Calculated properties

With PBE+D3(BJ), we obtain for AlB₂N₃ (I4̄m2) (ε_biax = -1.6% in the (001) plane) a me* of 0.44 m_e.
With PBE, we obtain for magnesite (MgCO₃) a me* of 1.17 m_e.
Calculations on B3 AlP (+0.8% [001] uniaxial strain) with PBEsol yield a me* of 0.32 m_e.
Calculations on CaMg2Sb2 (P-3m1) (-0.5% biaxial strain in the (0001) plane) with LDA yield a me* of 0.27 m_e.
Calculations on Rb₂NaRhF₆ (Fm3̄m) (keeping the K₂NaRhF₆ lattice) with r²SCAN yield a me* of 2.05 m_e.
Calculations on rutile SnO₂ (ε_biax = +3% in the (001) plane) with PBEsol yield a me* of 0.18 m_e. Measurements on unstrained SnO2 (rutile, P42/mnm) find an electron mass of 0.24 m_e.
Calculations on K2CdCl4 (I4/mmm) with WC yield a me* of 0.51 m_e.
Calculations on AlN with GLLB-SC yield a me* of 0.32 m_e.